* SrMgSF2 (space group P4mm): PET-MAD-S 1.6 (machine-learned potential) lowest optical phonon at the zone centre (negative if imaginary) 137.4 cm⁻¹
* V2InN (space group R-3m): MACE-MPA-0 (machine-learned potential) volume 13 Å³/atom
* SrAg2Se2 (space group P-3m1): PET-MAD-S 1.6 (machine-learned potential) (remark: without LO-TO splitting) top optical phonon 161 cm-1
* ZrZnCu4 (space group F-43m): PBEsol Poisson's ratio (Hill average) 0.310, longitudinal speed of sound in a polycrystal 5.309 km/s, transverse speed of sound in a polycrystal 2.788 km/s, elastic Debye temperature 391.4 K
* TaVAu10 (space group Imm2): r2SCAN (remark: not the ground state; doubtful) energy of formation 0.0 eV/atom
* AgCuZnSiSe4 (space group I-4): r2SCAN lowest optical phonon at the zone centre (negative if imaginary) 47.15 cm⁻¹
* CaZnP (space group C2/m), uniaxial strain ε = +2% along [010]: HSE12s computed smallest direct gap 1.176 eV, energy relative to the unstrained cell 2.137 meV/atom, uniaxial stress, positive in tension 1.532 GPa
* Mg2Cd2Hg2TeS5 (space group C2): HSE06 computed band gap 1.7 eV
* Zr2TiAu (space group P4/mmm): AM05 density of states within about 0.2 eV of the Fermi level 0.880 states/eV per atom, mean Fermi velocity 2.593 10⁵ m/s
* Tl2Ga2AlAs5 (space group I-4m2): PBEsol (remark: without LO-TO splitting) top optical phonon 347 cm-1
* K2HgSe (space group Fm-3m): HSE06 computed smallest direct gap 2.434 eV
* Al6P2As3Sb (space group Pmm2): GFN1-xTB (tight binding) volume 22 Å³/atom